Simulation summary

Formula, Symmetry, System, Method, Remark, Valence-band DOS effective mass md* from HSE06 [m_e]
Zn2GeSiAs4, "I-4, no. 82", -, "HSE06 with spin-orbit coupling where it matters, at 300 K", -, 0.36
ordered PbTe0.8Se0.2, "I4/mmm, no. 139", -, "HSE06 with spin-orbit coupling where it matters, at 300 K", -, 0.21
zinc-blende AlP, F-43m, -, "HSE06 with spin-orbit coupling where it matters, at 300 K", -, 1.58
TlPrS2, R-3m, -, "HSE06 with spin-orbit coupling where it matters, at 300 K", without spin-orbit coupling, 0.34
Cd3BeS4, I-42m, -, "HSE06 with spin-orbit coupling where it matters, at 300 K", -, 1.02
PtSnTe, P213, -, "HSE06 with spin-orbit coupling where it matters, at 300 K", -, 0.97
AgIrS2, R-3m, -, "HSE06 with spin-orbit coupling where it matters, at 300 K", -, 3.59
AlGaAsP, "R3m, no. 160", -, "HSE06 with spin-orbit coupling where it matters, at 300 K", -, 0.55
SnMgCu2Te4, "I-42m, no. 121", carriers: holes, "HSE06 with spin-orbit coupling where it matters, at 300 K", -, 0.67
Ga4Cu3AgTe8, "P1, no. 1", -, "HSE06 with spin-orbit coupling where it matters, at 300 K", -, 0.44
wurtz-stannite MgCu2SiS4, -, -, "HSE06 with spin-orbit coupling where it matters, at 300 K", -, 1.34
ordered Mg0.5Zn0.5S, "Pna2_1, no. 33", carriers: holes, "HSE06 with spin-orbit coupling where it matters, at 300 K", -, 2.02